With r²SCAN, we obtain for TaFeGe (space group P63mc) a N(E) within ~0.2 eV of E_F of 0.321 states/eV per atom, a spin polarization around the Fermi energy of -26.30 % and a largest local spin magnetic moment μ_spin of 1.870 Bohr magnetons.

Calculations on Ni₃Co₂(10-11) (space group No. 166) (8.4 Å slab) with r²SCAN yield a N(E) within ~0.2 eV of E_F of 1.000 states/eV per atom, a spin polarization around the Fermi energy of -72.34 % and a largest local spin magnetic moment μ_spin of 2.098 Bohr magnetons.

Calculations on AlCrTaC(11-20) (space group No. 187) (6.0 Å slab) with HSE12s yield a N(E) within ~0.2 eV of E_F of 0.384 states/eV per atom, a spin polarization around the Fermi energy of 2.66 % and a largest local spin magnetic moment μ_spin of 3.068 Bohr magnetons.

Calculations on Al₄CoSc₂Ge₂ (space group No. 139) with MS-B86bl yield a N(E) within ~0.2 eV of E_F of 0.251 states/eV per atom.

With LDA, we obtain for FeMnAs(110) (space group No. 216) (9.6 Å slab) (remark: doubtful) a N(E) within ~0.2 eV of E_F of 0.941 states/eV per atom, a spin polarization around the Fermi energy of 43.41 % and a largest local spin magnetic moment μ_spin of 2.692 Bohr magnetons.

Calculations on ordered YTe₀.₅S₀.₅(11-20) (space group No. 160) (4.0 Å slab) with HSE06 yield a N(E) within ~0.2 eV of E_F of 0.607 states/eV per atom.

With HISS, we obtain for ZnSr₄Ba(110) (space group No. 123) (8.5 Å slab) (remark: doubtful) a N(E) within ~0.2 eV of E_F of 1.070 states/eV per atom.

Calculations on AlGaAg₂Y(100) (space group No. 129) (8.3 Å slab) with r²SCAN yield a N(E) within ~0.2 eV of E_F of 0.647 states/eV per atom.